{"formula": "Ag2Au", "sg": "P-3m1", "xc": "PBE", "length of lattice vector a [Å]": 2.938, "unit cell dimension c [Å]": 7.159}
{"formula": "SnBi2ZnO6", "sg": "R3", "case": "Ti incorporated on the Bi sublattice (site 2 of 2), substitution level 1/8", "xc": "PBEsol", "length of lattice vector a [Å]": 5.649, "unit cell dimension c [Å]": 14.21, "mean distance between the dopant and its 6 nearest neighbours [Å]": 2.092, "per-atom volume change ΔV/V_0 [%]": -2.155}
{"formula": "GeSi3", "sg": "P-3m1", "case": "Sb substituting for Ge, 1 in 8", "xc": "r2SCAN", "length of lattice vector a [Å]": 3.893, "unit cell dimension c [Å]": 12.80, "mean distance between the dopant and its 4 nearest neighbours [Å]": 2.565, "per-atom volume change ΔV/V_0 [%]": 1.468}
{"formula": "InGa5N6", "sg": "Pm", "case": "C substituting for N (site 6 of 6), 8.33% C", "xc": "PBE", "length of lattice vector a [Å]": 5.697, "b lattice parameter [Å]": 3.274, "unit cell dimension c [Å]": 8.077, "mean distance between the dopant and its 4 nearest neighbours [Å]": 1.999, "per-atom volume change ΔV/V_0 [%]": 0.883}
{"formula": "WHfN2", "sg": "P-6m2", "case": "O incorporated on the N sublattice, substitution level 1/18", "xc": "PBE", "length of lattice vector a [Å]": 2.976, "unit cell dimension c [Å]": 5.730, "mean distance between the dopant and its 7 nearest neighbours [Å]": 2.353, "per-atom volume change ΔV/V_0 [%]": 0.290}
{"formula": "Ti2Hf2P3", "sg": "R3", "xc": "PBE", "length of lattice vector a [Å]": 10.84, "unit cell dimension c [Å]": 6.656}
{"formula": "ordered Ge0.4Si0.6", "sg": "C2/m", "case": "Mg incorporated on the Si sublattice (site 2 of 3), substitution level 1/18", "xc": "PBE", "length of lattice vector a [Å]": 13.20, "b lattice parameter [Å]": 3.959, "unit cell dimension c [Å]": 9.765, "mean distance between the dopant and its 4 nearest neighbours [Å]": 2.582, "per-atom volume change ΔV/V_0 [%]": 2.001}
{"formula": "HfIr3Rh3As4", "sg": "Amm2", "xc": "PBE", "length of lattice vector a [Å]": 3.733, "b lattice parameter [Å]": 7.310, "unit cell dimension c [Å]": 12.78, "crystal density [g/cm3]": 12.99, "avg. NN distance r_NN [Å]": 2.475, "mean bond length at the Rh site for 2-fold coordination [Å]": 2.470}
{"formula": "Mo4SSe7", "sg": "P3m1", "xc": "r²SCAN+D3(BJ)", "length of lattice vector a [Å]": 3.287, "unit cell dimension c [Å]": 25.84}
{"formula": "ordered Cd0.5Hg0.5S0.5Se0.5", "sg": "R3m", "case": "(0001) biaxial strain ε_∥ = -3%, ordered-cell indexing", "xc": "PBEsol", "length of lattice vector a [Å]": 4.110, "unit cell dimension c [Å]": 21.30}
{"formula": "NiFeNb2S2", "sg": "Pm", "xc": "PBE", "remark": "doubtful", "length of lattice vector a [Å]": 4.804, "b lattice parameter [Å]": 3.570, "unit cell dimension c [Å]": 5.188, "β (conventional cell) [°]": 91.80}
{"formula": "GaAlSb2", "sg": "R3m", "xc": "LDA", "length of lattice vector a [Å]": 4.307, "unit cell dimension c [Å]": 21.12}
{"formula": "Pb2SnTiO6", "sg": "P4mm", "case": "Sc substituting for Sn, 1 in 4", "xc": "PBEsol", "length of lattice vector a [Å]": 5.591, "unit cell dimension c [Å]": 4.230, "mean distance between the dopant and its 6 nearest neighbours [Å]": 2.106, "per-atom volume change ΔV/V_0 [%]": 0.441}
{"formula": "Sn3TiS4Se4", "sg": "Cm", "case": "P incorporated on the S sublattice (site 2 of 3), 25% P-doped", "xc": "r2SCAN", "length of lattice vector a [Å]": 13.26, "b lattice parameter [Å]": 7.886, "unit cell dimension c [Å]": 7.738, "mean distance between the dopant and its 3 nearest neighbours [Å]": 2.301, "per-atom volume change ΔV/V_0 [%]": 13.03}
{"formula": "PtIrO4", "sg": "Cmmm", "case": "N incorporated on the O sublattice (next to 1 Ir and 2 Pt), substitution level 1/16", "xc": "PBEsol", "length of lattice vector a [Å]": 6.378, "b lattice parameter [Å]": 6.364, "unit cell dimension c [Å]": 3.175, "mean distance between the dopant and its 3 nearest neighbours [Å]": 1.943, "per-atom volume change ΔV/V_0 [%]": -0.223}
{"formula": "germanium phosphide", "case": "As incorporated on the Ge sublattice (site 3 of 3) in a sheet, substitution level 1/18", "xc": "PBEsol", "length of lattice vector a [Å]": 3.615, "b lattice parameter [Å]": 21.17, "z_max − z_min of the atomic positions [Å]": 5.068, "mean distance between the dopant and its 4 nearest neighbours [Å]": 2.448, "areal strain based on area per atom [%]": -0.003}
{"formula": "NiCoIrSi6", "sg": "Imm2", "xc": "PBEsol", "length of lattice vector a [Å]": 3.824, "b lattice parameter [Å]": 5.527, "unit cell dimension c [Å]": 11.51, "crystal density [g/cm3]": 6.531, "avg. NN distance r_NN [Å]": 2.321, "minimum interatomic distance [Å]": 2.296}
{"formula": "β-gallia", "observed": "a = 4.982, c = 13.433 Å (298 K, on the paper's own axes), density = 5.94 g/cm³ (β)", "xc": "r2SCAN", "length of lattice vector a [Å]": 12.26, "b lattice parameter [Å]": 3.039, "unit cell dimension c [Å]": 5.808, "crystal density [g/cm3]": 5.926, "avg. NN distance r_NN [Å]": 1.862, "β (conventional cell) [°]": 103.8}
{"formula": "HgSc3NaSb4", "sg": "P-43m", "xc": "PBE", "length of lattice vector a [Å]": 6.737, "crystal density [g/cm3]": 4.591, "avg. NN distance r_NN [Å]": 2.913, "mean bond length at the Sb site for 5-fold coordination [Å]": 2.920}
{"formula": "ordered GaP0.75As0.25", "sg": "Amm2", "xc": "r2SCAN", "length of lattice vector a [Å]": 3.894, "b lattice parameter [Å]": 7.786, "unit cell dimension c [Å]": 11.00}
{"formula": "SnSi2", "sg": "P3m1", "case": "Sb incorporated on the Sn sublattice (site 1 of 4), substitution level 1/12", "xc": "r2SCAN", "length of lattice vector a [Å]": 4.101, "unit cell dimension c [Å]": 20.34, "mean distance between the dopant and its 4 nearest neighbours [Å]": 2.601, "per-atom volume change ΔV/V_0 [%]": 0.052}
{"formula": "PbFCl", "sg": "P6_3/mmc", "observed": "PbFCl (matlockite, P4/nmm): density = 7.12 g/cm³ (microbalance)", "xc": "r2SCAN", "length of lattice vector a [Å]": 4.226, "unit cell dimension c [Å]": 8.180, "crystal density [g/cm3]": 6.869, "avg. NN distance r_NN [Å]": 2.688, "minimum interatomic distance [Å]": 2.440}
{"formula": "carbon dioxide", "sg": "Ima2", "case": "P incorporated on the O sublattice (site 2 of 3), 4.17% P-doped", "xc": "PBEsol", "length of lattice vector a [Å]": 8.650, "b lattice parameter [Å]": 6.630, "unit cell dimension c [Å]": 4.037, "mean distance between the dopant and its 2 nearest neighbours [Å]": 1.860, "per-atom volume change ΔV/V_0 [%]": 4.230}
{"formula": "IrCoCl6", "case": "Mo incorporated on the Ir sublattice in a sheet, substitution level 1/4", "xc": "PBE", "length of lattice vector a [Å]": 5.986, "z_max − z_min of the atomic positions [Å]": 2.663, "mean distance between the dopant and its 6 nearest neighbours [Å]": 2.422, "areal strain based on area per atom [%]": 0.785}
{"formula": "Sn4SiGe3", "sg": "P3m1", "case": "Ag substituting for Sn (site 4 of 4), 1 in 16", "xc": "r2SCAN", "length of lattice vector a [Å]": 4.284, "unit cell dimension c [Å]": 14.11, "mean distance between the dopant and its 4 nearest neighbours [Å]": 2.515, "per-atom volume change ΔV/V_0 [%]": -1.132}
{"formula": "ordered AlSe0.75S0.25", "sg": "P3m1", "xc": "r²SCAN+D3(BJ)", "length of lattice vector a [Å]": 3.697, "unit cell dimension c [Å]": 16.34}
{"formula": "L11 PtPd", "sg": "R-3m", "xc": "PBE", "length of lattice vector a [Å]": 2.788, "unit cell dimension c [Å]": 13.71, "crystal density [g/cm3]": 16.26, "avg. NN distance r_NN [Å]": 2.788, "minimum interatomic distance [Å]": 2.788}
{"formula": "tungstic oxide", "sg": "P4/nmm", "case": "Ta incorporated on the W sublattice, 25% Ta-doped", "xc": "PBE", "length of lattice vector a [Å]": 5.426, "unit cell dimension c [Å]": 3.956, "mean distance between the dopant and its 5 nearest neighbours [Å]": 1.950, "per-atom volume change ΔV/V_0 [%]": 1.548}
{"formula": "Sc4YN5", "sg": "R-3m", "xc": "PBEsol", "length of lattice vector a [Å]": 3.218, "unit cell dimension c [Å]": 39.42}
{"formula": "Sc2LuF9", "sg": "Cmmm", "case": "Al incorporated on the Sc sublattice, substitution level 1/4", "xc": "PBEsol", "length of lattice vector a [Å]": 5.652, "b lattice parameter [Å]": 17.14, "unit cell dimension c [Å]": 4.031, "mean distance between the dopant and its 6 nearest neighbours [Å]": 1.847, "per-atom volume change ΔV/V_0 [%]": -5.741}
{"formula": "B1 titanium monocarbide", "observed": "a = 4.31 Å (fcc, 298 K), density = 4.92 g/cm³ (cubic, theoretical)", "xc": "PBEsol", "length of lattice vector a [Å]": 4.293, "crystal density [g/cm3]": 5.026, "avg. NN distance r_NN [Å]": 2.147, "mean bond length at the Ti site for 6-fold coordination [Å]": 2.147}
{"formula": "MoNbC2", "sg": "P-3m1", "xc": "r2SCAN", "length of lattice vector a [Å]": 3.016, "unit cell dimension c [Å]": 5.665}